First-principles data

crystal, symmetry, case, method, result
TaNbO5, "Pmm2, #25", sheared by +5.4% between the [010] and [100] axes, PBEsol, average distance from each atom to its closest neighbor 1.883 angstrom; minimum first-shell coordination distance d_min of Ta 1.869 angstrom; distance from Ta to its farthest first-shell neighbor 2.183 angstrom
ordered GaTe0.5Se0.5, -, "2D sheet, uniaxially strained in-plane by +2%, normal to a shortest lattice vector", r²SCAN, average distance from each atom to its closest neighbor 2.507 angstrom; distance between the outermost atomic planes 4.816 angstrom; minimum first-shell coordination distance d_min of Te 2.633 angstrom; distance from Te to its farthest first-shell neighbor 2.645 angstrom; lateral strain ε_lat (in-plane) -0.408 %